First-principles data

Al diffusion along the Σ3 (111)[1-10] symmetric tilt grain boundary in fcc Ir was studied in RPBE (remark: the same calculation in r2SCAN missed its lab check), where its segregation energy from its most stable site in bulk Ir (negative if bound) equals -0.14 eV.